First-principles data

Compound	Case	Functional	Remark	ΔG‡ at 25 °C (maximum rise in G from the reactants or any prior minimum) [kJ/mol]	per-bond log10 TST rate (rate in s⁻¹) for 1 M etchant at T = 25 °C
wet-etch reaction in which aqueous HF2⁻ breaks the Ge-Ge bond of germanium modeled as a GeH(OH)2-GeH3 cluster	explicit solvation by 3 further H2O, 1 mol dm⁻³ etchant, by an associative mechanism	ωB97M-V/C-PCM//B3LYP-D4	this method missed its lab check; ωB97M-V's barriers for Ge and SiGe are far above those from measured etch rates	112.8	-7.0